monoclinic ScZr2S4 (P2/m) / r2SCAN, from the optical spectrum / free-carrier plasma energy: 4.70 eV
Heusler LuPd2Sn / r2SCAN, from the optical spectrum / free-carrier plasma energy: 4.89 eV
C40 HfSn2, wavelength: 633, thickness: 10 / r2SCAN, from the optical spectrum / free-carrier plasma energy: 4.68 eV
ScSn3 (Cmcm), wavelength: 633, thickness: 10 / PBEsol, from the optical spectrum / free-carrier plasma energy: 4.68 eV
trigonal Ba3CdIn2 (P-3m1), wavelength: 633, thickness: 10 / PBE, from the optical spectrum / free-carrier plasma energy: 3.54 eV
rhombohedral Zr3P2Te (R-3m) / r2SCAN, from the optical spectrum / free-carrier plasma energy: 3.58 eV
cubic LiMgAuIn (F-43m), wavelength: 633, thickness: 10 / PBEsol, from the optical spectrum / free-carrier plasma energy: 7.12 eV
cubic LiAu2Ga (Fm-3m), wavelength: 633, thickness: 10 / r2SCAN, from the optical spectrum / free-carrier plasma energy: 8.43 eV